Calculated properties

[r2SCAN+rVV10] PdS2 [C2/m]: C46 = -2.0 GPa
[r²SCAN] Zr3InN [P4/mbm]: C11 = 262 GPa, C12 = 89.0 GPa, C13 = 108 GPa, C33 = 185 GPa, C44 = 37.3 GPa, C66 = 74.5 GPa
[r²SCAN] Y5SiS5 [C2/m]: C11 = 136 GPa, C12 = 25.7 GPa, C13 = 41.8 GPa, C22 = 190 GPa, C23 = 26.6 GPa, C33 = 151 GPa
[r²SCAN] Mn2Zn6Ga [Fmmm]: C11 = 131 GPa, C12 = 64.2 GPa, C13 = 73.5 GPa, C22 = 135 GPa, C23 = 63.3 GPa, C33 = 139 GPa
[r²SCAN] Ca2P2O7 [C2/m]: C44 = 63.9 GPa, C55 = 66.5 GPa, C66 = 39.8 GPa, C15 = -20.6 GPa, C25 = 28.7 GPa, C35 = 7.6 GPa
[r2SCAN+rVV10] Ag2GeTe2Se [Cmc2_1]: C44 = 9.3 GPa, C55 = 12.7 GPa, C66 = 12.4 GPa
[r²SCAN] Tm2CuB4O10 [P2_1/c]: C46 = -2.4 GPa
[r2SCAN+rVV10] C13H7Cl2FO2 [P21]: C46 = 0.3 GPa
[r²SCAN] TiCoPd [C2/m]: C11 = 279 GPa, C12 = 123 GPa, C13 = 134 GPa, C22 = 202 GPa, C23 = 150 GPa, C33 = 242 GPa
[r²SCAN] Ca2Mg2Cu [Ibam] (remark: elastically unstable): C44 = 20.7 GPa, C55 = -4.1 GPa, C66 = 11.8 GPa
[r2SCAN+rVV10] BaAgInP2 [C2/m] (remark: elastically unstable): C11 = 73.2 GPa, C12 = 26.0 GPa, C13 = 30.5 GPa, C22 = 108 GPa, C23 = 37.8 GPa, C33 = 103 GPa
[r²SCAN] Ta2PtAl [Immm]: C44 = 94.7 GPa, C55 = 131 GPa, C66 = 106 GPa
[r²SCAN] La2NCl3 [Ibam]: C44 = 3.0 GPa, C55 = 7.9 GPa, C66 = 28.4 GPa
[r²SCAN] SrCa2V2O8 [R-3]: C11 = 141 GPa, C12 = 75.6 GPa, C13 = 65.5 GPa, C33 = 200 GPa, C44 = 52.2 GPa, C14 = -11.6 GPa
[r²SCAN] La2NiRh2Si3 [Amm2]: C44 = 68.5 GPa, C55 = 54.9 GPa, C66 = 89.6 GPa
[r²SCAN] MgRuO4 [P2/c]: C11 = 191 GPa, C12 = 110 GPa, C13 = 109 GPa, C22 = 229 GPa, C23 = 94.0 GPa, C33 = 290 GPa
[r²SCAN] Ag5BiS4 [Pmmn]: C11 = 65.3 GPa, C12 = 29.3 GPa, C13 = 37.9 GPa, C22 = 49.0 GPa, C23 = 24.2 GPa, C33 = 36.1 GPa
[r²SCAN] MoCr2C [Cmcm]: C11 = 534 GPa, C12 = 229 GPa, C13 = 248 GPa, C22 = 492 GPa, C23 = 227 GPa, C33 = 463 GPa
[r²SCAN] LiAg3Ir2O6 [C2/m]: C44 = 13.4 GPa, C55 = 13.6 GPa, C66 = 25.3 GPa, C15 = -1.2 GPa, C25 = 2.1 GPa, C35 = 1.0 GPa
[r²SCAN] SrBe2(PO4)2 [P21/c]: C11 = 170 GPa, C12 = 57.9 GPa, C13 = 66.8 GPa, C22 = 189 GPa, C23 = 45.0 GPa, C33 = 99.6 GPa
[r2SCAN+U+rVV10] VO(SO4)·6H2O [P-1]: C24 = -2.3 GPa, C25 = -2.1 GPa, C26 = 13.6 GPa, C34 = -2.9 GPa, C35 = -3.0 GPa, C36 = 3.5 GPa
[r2SCAN+rVV10] SrAu2BiSb [P2_1/m]: C46 = -6.1 GPa
[r²SCAN] SrIn(PO4)2 [C2/m]: C44 = 44.0 GPa, C55 = 35.9 GPa, C66 = 22.8 GPa, C15 = -19.6 GPa, C25 = -13.4 GPa, C35 = -6.2 GPa
[r²SCAN] AlOF [P2_1/c]: C44 = 40.2 GPa, C55 = 50.1 GPa, C66 = 115 GPa, C15 = 43.0 GPa, C25 = 38.8 GPa, C35 = 35.1 GPa